Within MACE-MPA-0 (machine-learned potential), Si2TeO3 [#5] is found to have a formation energy per atom of -2.02 eV per atom.

TiWO5 [Pmn21] was studied in rSCAN (remark: doubtful: it includes the strain energy of another functional's geometry), where its formation energy per atom equals -2.68 eV per atom.

Within MACE-MPA-0 (machine-learned potential), In6AsSb5 [Cm] is found to have a formation energy per atom of -0.13 eV per atom.

Ga2InC2 [#139] was studied in DFT-PBEsol, where its formation energy per atom equals 0.95 eV per atom.

Ti4W2CN [#164] was studied in SevenNet-0 (machine-learned potential), where its formation energy per atom equals -0.72 eV per atom.

Al3P2As [#44] was studied in DFT-PBEsol, where its formation energy per atom equals -0.52 eV per atom.

Hf2ZrS2Se4 [#8] was studied in DFT (LDA) (remark: doubtful: it includes the strain energy of another functional's geometry), where its formation energy per atom equals -1.51 eV per atom.

Within PBE+D3(BJ), SnReS4 [P-6m2] is found to have a formation energy per atom of -0.26 eV per atom.

ordered In0.75Ga0.25N [#6] was studied in SevenNet-0 (machine-learned potential), where its formation energy per atom equals -0.06 eV per atom.

Na2Cu4S3 [#12] was studied in r²SCAN+rVV10 (remark: doubtful: it includes the strain energy of another functional's geometry), where its formation energy per atom equals -0.66 eV per atom.

Within DFT-PBEsol, SnGe2O6 [C222] (remark: doubtful: it includes the strain energy of another functional's geometry) is found to have a formation energy per atom of -1.46 eV per atom.

SrAg4PBi [#160] was studied in DFT-PBEsol, where its formation energy per atom equals -0.23 eV per atom.

Within SevenNet-0 (machine-learned potential), ordered In0.5Ga0.5P0.5As0.5 [#156] is found to have a formation energy per atom of -0.29 eV per atom.

ScSb3STe5 [#160] was studied in DFT (LDA), where its formation energy per atom equals -0.42 eV per atom.

Within PBEsol+D3, AuGaCl4 [C2/m] is found to have a formation energy per atom of -0.93 eV per atom.

Within DFT-r2SCAN, TaSbS5 [I4mm] (remark: doubtful: it includes the strain energy of another functional's geometry) is found to have a formation energy per atom of -0.22 eV per atom.